An In atom (bonded to 5 O at 2.05 to 2.16 Å; 3.0 Å from the defect's centre; 1.3 Å into the amorphous InGaZnO4 from the interface) at an O vacancy with added H (charge +1; 0.1 Å into the amorphous SiO2 from the interface) in a stack of bilayer model 2 of a-SiO₂ on top of a-InGaZnO₄ was studied in PBEsol ΔSCF on HSE06 geometries (remark: atoms' shifts narrowly missed their lab check; one small model of the interface; includes a wider rearrangement of the stack), where its In 3d binding energy shift relative to the average inside the defect-free amorphous InGaZnO₄ equals 0.53 eV, its In 3d initial-state shift with respect to the average binding energy in the interior of the amorphous InGaZnO₄ without the defect equals 0.38 eV and its total minus initial-state In 3d BE shift, both measured from the mean line inside the amorphous InGaZnO₄ with the defect absent equals 0.15 eV.